DFT-PBE predicts that ScGaAl$_{2}$N$_{4}$ [P-42m, tetragonal] (+1.5% shear strain between [001] and [100]) (remark: doubtful) has a hole mass (harmonic mean over directions) of 2.316 m_e.
DFT-r2SCAN predicts that BaAu$_{5}$ [P6/mmm, hexagonal] (remark: doubtful: the k-mesh, or the interpolation on it, may be too coarse) has a density of states within about 0.2 eV of the Fermi level of 0.463 states/eV per atom.
DFT-PBEsol predicts that zirconia [Pca2$_{1}$, orthorhombic] (+2.4% uniaxial strain along [001]) has an energy relative to the unstrained cell of 6.043 meV/atom and a uniaxial stress, positive in tension of 7.512 GPa.
DFT-PBEsol predicts that TiNb$_{4}$C$_{2}$N$_{3}$ [R3m, rhombohedral] has a density of states within about 0.2 eV of the Fermi level of 0.408 states/eV per atom.
DFT-r2SCAN gives Mo$_{2}$Ga [P6$_{3}$/mmc, hexagonal] a volume of 15 Å³ per atom.
SevenNet-0 (machine-learned potential) predicts that MgZnSn$_{2}$O$_{6}$ [R3, rhombohedral] (+3.6% biaxial strain in the (0001) plane) has an energy relative to the unstrained cell of 27.47 meV/atom and a mean in-plane stress, positive in tension of 10.10 GPa.
PET-OMat-S (machine-learned potential) gives CaMg$_{14}$Nb [P-6m2, hexagonal] (-1.6% biaxial strain in the (0001) plane) an energy relative to the unstrained cell of 3.449 meV/atom and a mean in-plane stress, positive in tension of -1.533 GPa.
DFT-PBEsol predicts that cubic perovskite GeTiO$_{3}$ has a shear modulus (Hill average) of 88.78 GPa, a Young's modulus (Hill average) of 231.6 GPa, an elastic constant C11 of 343.9 GPa, an elastic constant C12 of 124.4 GPa and an elastic constant C44 of 77.01 GPa.
DFT-PBEsol predicts that ZrSi$_{3}$O$_{8}$ [R3m, rhombohedral] has a density of 2.104 g/cm³, a mean distance to the nearest neighbour of 1.642 Å, a lattice constant a of 5.443 Å, a lattice constant c of 27.99 Å and a mean distance from the Zr site to its 4 nearest neighbours of 1.919 Å.
DFT-PBEsol predicts that scandium aluminate [R3c, rhombohedral] (-3.6% uniaxial strain along [0001]) has a lowest optical phonon at the zone centre (negative if imaginary) of 235.2 cm⁻¹, a mean electronic relative permittivity of 4.318, a long-wavelength refractive index (mean over directions) of 2.078 and a birefringence (extraordinary less ordinary index) of -0.086.
DFT-r2SCAN predicts that W3VS8 [P-6m2] has a density of states within about 0.4 eV of the Fermi level of 0.097 states/eV per atom, a spin polarisation near the Fermi level of -38.81 % and a largest spin moment on one atom of 0.900 μB.
PET-OMat-S (machine-learned potential) gives In$_{4}$GaAlN$_{6}$ [P3m1, trigonal] a volume of 14 Å³ per atom.
HSE06@PBE predicts that Cd$_{3}$Hg$_{3}$Be$_{5}$ZnS$_{12}$ [P31m, trigonal] has a calculated smallest direct gap of 1.777 eV.
PET-MAD-S 1.6 (machine-learned potential) gives CaCd2As2 [P-3m1] (on the lattice of CaCd2P2) a shear modulus (Hill average) of 34.09 GPa, a Young's modulus (Hill average) of 88.00 GPa, an elastic constant C11 of 125.5 GPa, an elastic constant C12 of 54.12 GPa, an elastic constant C13 of 42.98 GPa and an elastic constant C33 of 104.8 GPa.
PET-OMat-S (machine-learned potential) gives Y$_{3}$Sc$_{3}$FeSb$_{2}$ [Amm2, orthorhombic] a volume of 25 Å³ per atom.
rigid-ion Morse (force field) predicts that ZrSnSi2O8 [Immm] has a volume of 10 Å³ per atom.
DFT-PBEsol predicts that HoAgS$_{2}$ [I4$_{1}$/amd, tetragonal] (on the lattice of HoAgSe2) has a mean distance to the nearest neighbour of 2.778 Å and a mean distance from the S site to its 6 nearest neighbours of 2.848 Å.
DFT-PBEsol gives VPt$_{2}$S$_{3}$Se$_{3}$ [P3m1, trigonal] a magnetic moment of 0.1 μB per atom.
DFT-PBEsol gives TiTaNbN$_{3}$ [P3m1, trigonal] (at 5 GPa) a density of states within about 0.2 eV of the Fermi level of 0.405 states/eV per atom.
DFT-r2SCAN gives Nb$_{4}$CN$_{3}$ [P3m1, trigonal] (-2.25% biaxial strain in the (0001) plane) a density of states within about 0.2 eV of the Fermi level of 0.295 states/eV per atom, an energy relative to the unstrained cell of 14.06 meV/atom and a mean in-plane stress, positive in tension of -7.539 GPa.
PBE+U gives KTl$_{6}$VO$_{6}$ [R-3m, rhombohedral] a largest spin moment on one atom of 0.000 μB.
PBE+D3(BJ) gives Sc$_{4}$Se$_{3}$Te$_{3}$ [P2/m, monoclinic] a volume of 26 Å³ per atom.
SevenNet-0 (machine-learned potential) gives TiTaN$_{2}$ [P4/mmm, tetragonal] a formation energy of -1.4 eV per atom.
WC predicts that Nb$_{3}$CN$_{2}$ [Pmmn, orthorhombic] (remark: doubtful: it includes the strain energy of another functional's geometry) has a formation energy of -1.2 eV per atom.